- Ga1 Mn3 N1 [No. 221], +1.5% (001) biaxial strain, out-of-plane dimension fixed: MACE-MPA-0 (machine-learned potential) energy difference ΔE with respect to the unstrained lattice 4.522 meV atom⁻¹, ⟨σ∥⟩ (tension positive) 4.252 GPa
- As1 Co1 P1 [No. 4], -2.4% (001) biaxial strain: PET-OMat-S (machine-learned potential) energy difference ΔE with respect to the unstrained lattice 18.83 meV atom⁻¹, ⟨σ∥⟩ (tension positive) -9.003 GPa
- ordered W0.4Mo0.6N [No. 187], +2.4% uniaxial deformation along [0001]: MACE-MPA-0 (machine-learned potential) energy difference ΔE with respect to the unstrained lattice 13.73 meV atom⁻¹, σ (uniaxial, tension positive) 18.42 GPa
- Fe3 Ga2 Mn3 [No. 38], +1.5% (010) biaxial strain: SevenNet-0 (machine-learned potential) energy difference ΔE with respect to the unstrained lattice 2.946 meV atom⁻¹, ⟨σ∥⟩ (tension positive) 2.580 GPa
- La3 Tl1 [No. 221], -2.4% (001) biaxial strain: CHGNet 0.3.0 (machine-learned potential) energy difference ΔE with respect to the unstrained lattice 1.385 meV atom⁻¹, ⟨σ∥⟩ (tension positive) -0.349 GPa
- Fe2CoNi [P4/mmm], +0.5% biaxial strain in the (001) plane: MEAM (force field) energy difference ΔE with respect to the unstrained lattice 0.195 meV atom⁻¹, ⟨σ∥⟩ (tension positive) 0.547 GPa
- Hf1 O4 Si1 [No. 216], +2% (001) biaxial strain, out-of-plane dimension fixed: SevenNet-l3i5 (machine-learned potential) energy difference ΔE with respect to the unstrained lattice 12.72 meV atom⁻¹, ⟨σ∥⟩ (tension positive) 4.210 GPa
- ordered Sc0.5In0.5N [No. 12], +1.5% (001) biaxial strain: MACE-MPA-0 (machine-learned potential) energy difference ΔE with respect to the unstrained lattice 6.216 meV atom⁻¹, ⟨σ∥⟩ (tension positive) 5.284 GPa
- Bi1 Li2 O6 V1 [No. 146], +1% (0001) biaxial strain: PET-OMAD-S (machine-learned potential) energy difference ΔE with respect to the unstrained lattice 1.730 meV atom⁻¹, ⟨σ∥⟩ (tension positive) 2.525 GPa
- ordered In0.25Ga0.25Al0.5Sb [No. 115], +2% uniaxial deformation along [110]: PET-OMAD-S+D3(BJ) (machine-learned potential) energy difference ΔE with respect to the unstrained lattice 1.641 meV atom⁻¹, σ (uniaxial, tension positive) 0.920 GPa
- As1 B2 N1 [No. 115], -1% uniaxial deformation along [001]: GFN1-xTB (tight binding) energy difference ΔE with respect to the unstrained lattice 1.015 meV atom⁻¹, σ (uniaxial, tension positive) -3.379 GPa
- ordered In0.75Ga0.25Te [No. 97], -2.4% uniaxial deformation along [001]: optB88-vdW energy difference ΔE with respect to the unstrained lattice 2.953 meV atom⁻¹, σ (uniaxial, tension positive) -1.193 GPa